First-principles data

crystal; case; method; remark; result
w-AlN:Sb with Sb at 16.7% of cation sites; σ = 0, monodomain, single SQS configuration, Al40Sb8N48; r2SCAN; the same calculation in r2SCAN+rVV10 missed its lab check; "piezoelectric charge constant d33 3.1 pm/V; piezoelectric charge constant d31 -0.8 pm/V; piezoelectric charge constant d15 -0.7 pm/V; d33,f (clamped film, along c) 2.60 pm/V"
wurtzite GaN in which Be replaces 2.08% of the cations and O replaces 2.08% of the anions; relaxed lattice parameters and positions (zero stress), one Ga47BeN47O SQS, no configurational averaging; r2SCAN+rVV10; not checked against measurements; "ε⊥^S (static, E ⊥ c) 9.70; static k value along c at fixed strain 10.55"
amorphous HfO2 with 6.7 OH per nm²; reaction O-H* + WF6 → O-WF5* + HF, 1.19 nm² cell, gas at 10 Pa; transition-state theory on HSE06-D3(BJ)//r2SCAN+rVV10; "r2SCAN+rVV10 missed its lab check on sticking probabilities; a higher saddle may lie on the way; a lower path may exist; one patch of a glass that a learned potential made"; "lg(k_rev/s⁻¹), T = 250 °C 6.5; decadic logarithm of the reaction probability per incident molecule at 250 °C 0.0"
the gas-phase dissociative ionization e⁻ + Cu(allyl) → Cu⁺ + allyl + 2 e⁻; -; r2SCAN-D4//ωB97X-D3(BJ); not checked against measurements; thermochemical onset at 0 K 10.07 eV
oxygen-doped P6₃mc GaN with 2.08% substitution on the nitrogen sublattice (9.2×10²⁰ dopant atoms/cm³); periodic dopants in the neutral charge state, lattice vectors of the r2SCAN-relaxed undoped host, spin-orbit effects omitted; r2SCAN; the same calculation in HSE06 missed its lab check; "electron optical mass parallel to c for the rigid-band host at equal carrier concentration 0.389 m_e; optical effective mass normal to c of the undoped host at the same electron density in the rigid-band approximation 0.437 m_e"
amorphous In2O3; "In atom (bonded to 5 O; 3.03 Å from the defect) at interstitial H (charge +1; as a hydroxyl; nearest metals In at 2.5 Å, In at 2.6 Å, In at 2.7 Å, In at 2.8 Å and In at 3.0 Å)"; r2SCAN; "not checked against measurements; a learned potential made the glass; without the cell's charged background, about 0.2 eV higher per unit of positive charge; with the core hole its sign may differ"; "In 1s binding energy shift in the initial-state approximation, relative to the In mean in the pristine film -0.02 eV; initial-state contribution to the In 1s binding energy shift, referenced to the same atom with no defect present -0.09 eV"
single Mo adatom at a close-packed Mo(110) step with Ni occupying half of the edge sites in alternation; -; transition-state theory on PBEsol; "the same calculation in r2SCAN+rVV10 missed its lab check on barriers; the adatom is metastable, as it's lower once it enters or rearranges the surface; the added element's arrangement is assumed"; "rate constant k(25 °C) per path for terrace hops 3.2 s⁻¹; rate constant k(100 °C) per path for terrace hops 750 s⁻¹; rate constant k(250 °C) per path for terrace hops 380000 s⁻¹; rate constant k(400 °C) per path for terrace hops 1.2e+07 s⁻¹"
amorphous Ga2O3; O atom (neighbours Ga at 1.86 Å (which has 5 O), Ga at 1.89 Å (4 O), Ga at 1.89 Å (4 O)), defect-free, quenched sample 3; r2SCAN; "not checked against measurements; a learned potential made the glass"; O 1s binding energy shift in the initial-state approximation, relative to the O mean in the pristine film 0.40 eV